As measured, VI3 (phase not stated) has a band gap of 0.6 eV (bulk). With PBEsol+DMFT on the frontier bands at 600 K, paramagnetic, we obtain for vanadium triiodide in P63/mcm, No. 193 (kelvin: 600) a gap of the paramagnet by DMFT on the frontier bands of 0.00 eV, a lasting local moment by DMFT on the frontier bands of 1.9 μB and an instantaneous local moment along one axis by DMFT on the frontier bands of 1.97 μB.